Calculated properties

[r2SCAN] MnZn2N3 (space group Cmc21) (remark: not the ground state): net moment = 0.33 μB per atom
[HSE06] KZn2BO3Br2 (space group R32), Cd substituting for Zn, 1 in 14: substitution energy = 0.86 eV